First-principles data

Formula & System & Method & Net spin on all the B atoms [electrons] & Net spin on all the Fe atoms [electrons] & Net spin on all the N atoms [electrons] \\
\hline
cubic boron nitride & Fe atom occupying a B lattice site, charge state 0, total spin 5/2, approximate point group Td (-43m) & r2SCAN on HSE06 geometries & 0.17 & 3.79 & 1.03 \\